Calculations on the CH<sub>3</sub>NH<sub>2</sub>* ⟶ CH<sub>2</sub>NH<sub>2</sub>* + H* dissociation on the mixed Ru/Si-terminated (110) facet of RuSi (CsCl type) with optB88-vdW//rev-vdW-DF2 (remark: not checked against measurements) yield a reaction energy E<sub>rxn</sub>, non-interacting separate adsorbates of 0.61 eV.
Calculations on the reaction O-H* + MoCl5 → O-MoCl4* + HCl (first ligand exchange) on hydroxylated monoclinic HfO<sub>2</sub>(-111) with 2.3 terminal and 2.3 bridging OH/nm² (1.31 nm² supercell) with r2SCAN+rVV10 (remark: not checked against measurements) yield an E<sub>rxn</sub> at the most stable site found (separated products vs. separated reactants) of -2.46 eV.